Compound	Space group	System	Theory	Remark	Result
Pb5Si3C4	Pm, monoclinic	-	DFT (LDA)	doubtful: it includes the strain energy of another functional's geometry	formation enthalpy 0.96 eV atom⁻¹
monoclinic MnLi2O3	-	-	DFT (r2SCAN)	-	magnetic moment per atom 0.50 μB/atom
Pb3Si3C4Ge2	P3m1	-3% uniaxial strain along [1-100], other dimensions held	rev-vdW-DF2	-	⟨dNN⟩ 2.141 Å; minimum distance from Si to its nearest neighbors 1.872 Å; longest center-to-vertex distance in the Si coordination polyhedron 2.448 Å
TaBiS2Se2	Cm, monoclinic	-	PBE+D3(BJ)	-	cell length a 12.24 Å; lattice constant b 3.589 Å; c-axis lattice parameter 6.639 Å; ρ_calc 7.054 g/cm³; ⟨dNN⟩ 2.544 Å; conventional-cell β 99.08 degrees